DFT results

Within scalar-relativistic LDA, a neutral Ca atom interacting with a neutral Zr atom in vacuum (lowest electronic state found, head-on collision, by centre-of-mass energy) (remark: not checked against measurements) is found to have an internuclear separation at closest approach for E = 1000 eV of 0.562 Å and an internuclear separation at closest approach for E = 3000 eV of 0.3857 Å. the reactant complex of the gas-phase oxidative addition Mo(CO)5 + CH3OH → MoH(CH3O)(CO)5 (singlet) was studied in ωB97X-D3(BJ), where its interatomic distance R(O-H) for the bond cleaved during the reaction equals 0.96 Å, its MBO(O–H) for the bond broken during the reaction equals 0.95, its d(Mo–O) for the bond formed by the reaction equals 2.33 Å, its bond order (Mayer) of the Mo–O bond formed on going from reactants to products equals 0.21, its d(Mo–H) for the bond formed by the reaction equals 2.84 Å and its bond order (Mayer) of the Mo–H bond formed on going from reactants to products equals 0.00. The reaction OH(surface) + HCl(g) → Cl(surface) + H2O(g) on hydroxylated anatase TiO2(001), with 4.7 terminal OH per nm², after replacing 3.1 OH per nm² by Cl (1.28 nm² cell) was studied in HSE06//r2SCAN+rVV10 (remark: not checked against measurements), where its mean energy of reaction for building up this coverage from zero equals 0.01 eV and its mean differential reaction energy over the coverage step from 1.6 per nm² to this coverage equals 0.06 eV. Within PBEsol, Zr-doped anatase TiO2 (3 Zr replacing Ti per 8 f.u.) (one quasi-random cell, stress-free, space group P2, the ideal anatase cell's axes a ≤ b) (remark: the same calculation in r2SCAN+rVV10 missed its lab check; the cell is polar, so this may be a frozen ferroelectric's response) is found to have a polar soft-mode frequency ωSM along a of 38 cm^-1, a frequency of the b-polarised soft phonon of 38 cm^-1, a soft-mode frequency along the c axis of 38 cm^-1, a soft-mode fraction of the ionic dielectric tensor component ε_ion,aa of 0.41, a soft-mode fraction of the ionic dielectric constant along b of 0.41 and a proportion of the ionic dielectric response along c arising from the soft phonon of 0.24. Within rev-vdW-DF2, the reaction NbCp(CO)2* → Nb(CO)2* + (Cp)* on Si-terminated NbSi2(10-12) (remark: this method puts whole depositions too far uphill) is found to have an energy change of the surface reaction, each species adsorbed on its own of 1.07 eV. Within r2SCAN + defect scattering theory, substitutional sulfur on the ruthenium site (SRu) in RuAl (ruthenium aluminide) (Pm-3m) (remark: not checked against measurements) is found to have a dilute-limit defect resistivity per at.% of 12.5 μΩ cm per at.%. the gas-phase dissociation Rh(C2H4)2⁻ → Rh(C2H4)⁻ + C2H4 was studied in ωB97M-V//ωB97X-D3(BJ) (remark: not checked against measurements; unsure, as CCSD(T) disagrees; spin-contaminated), where its fragmentation energy at 0 K equals 1.98 eV. An ordered monolayer of the amine C8H19N (R-NH2 → RNH2*, R = octyl) on bare Mo(110) was studied in optB88-vdW on rev-vdW-DF2 geometries (remark: this kind of calculation missed its lab check), where its energetically most favorable coverage on a per-molecule basis (out of 3.58, 4.09 and 4.77) equals 3.58 molecules/nm². Within rev-vdW-DF2, an adatom of O on free-standing monolayer 1T-ZrS2 (remark: the same atoms are lower as another defect; not checked against measurements) is found to have an E^f[D^0] with O2(g) as the reservoir of -0.70 eV. Within PBE0-D3(BJ)//ωB97X-D3(BJ), gaseous iPr (name: isopropyl radical) (remark: not checked against measurements; more diffuse functions might bind the anion more; the ion is at best metastable) is found to have an anion VDE of 0.03 eV. Within LAK on r2SCAN geometries, an O atom (bonded to 2 In and 2 Zn; 3.28 Å from the defect) at an O vacancy holding one H (charge +1; as H on metal; the missing O was bonded to 4 Zn; nearest metals Zn at 1.7 Å, Zn at 2.0 Å, Zn at 2.4 Å, Zn at 2.6 Å and Zn at 3.4 Å) in non-crystalline In-Zn oxide of metal composition In:Zn = 1:3 (remark: such values missed their lab check; a learned potential made the glass; includes a lasting rearrangement of the glass) is found to have a C_Q(¹⁷O) of 2.81 MHz. surface-bound Rh(c-CCHCHCHCH) on Rh (111) was studied in rev-vdW-DF2, where its shortest bond from adsorbate Rh to surface Rh equals 2.55 Å, its nearest-neighbour C_ads–Rh_surf distance equals 2.06 Å, its intra-adsorbate Rh–C bond length equals 1.99 Å and its longest intra-adsorbate C-C bond length equals 1.49 Å. the reaction AlH3I* → AlH2I* + H* on Al-terminated Al3Ti(110) was studied in optB88-vdW//rev-vdW-DF2 (remark: the same calculation in rev-vdW-DF2 missed its lab check), where its activation barrier relative to the adsorbed reactant equals 0.12 eV. The reaction NH2* + H2S → SH* + NH3 (surface group's replacement) on β-Si3N4 (10-10) surface with NH2 and NH densities of 4.5 and 4.5 nm⁻², respectively (1.32 nm² cell) was studied in ωB97M-V//r2SCAN+rVV10 (remark: not checked against measurements), where its barrier height with respect to an intermediate equals 0.91 eV, its ETS relative to separated reactants equals 0.52 eV, its reverse activation barrier measured from the adsorbed final state equals 0.63 eV and its effective energy barrier including the desorption step (largest climb from any state to any later state) equals 0.91 eV. A Ga atom (bonded to 4 O; 3.87 Å from the defect) at an O vacancy (charge 0; the missing O was bonded to 4 Ga; nearest metals Ga at 1.5 Å, Ga at 1.8 Å, Ga at 2.3 Å, Ga at 2.3 Å and Ga at 3.4 Å) in Ga2O3 in the amorphous state was studied in HSE06 on r2SCAN geometries (remark: such values missed their lab check; a learned potential made the glass), where its ⁷¹Ga C_Q equals 14.0 MHz. the reaction of [Ga(H2O)6]³⁺ with H2PO4⁻ in water to give [Ga(H2PO4)(H2O)5]²⁺ and H2O (ligand, in any protonation state: phosphate) was studied in ωB97M-V/SMD//B3LYP-D4 with 12 explicit outer waters plus a DLPNO-CCSD(T) correction found without them (remark: the same calculation in ωB97M-V/SMD missed its lab check; the method's mean absolute error on like measurements is 2.3 log units), where its base-10 logarithm of the binding constant K at 25 °C equals 3.7.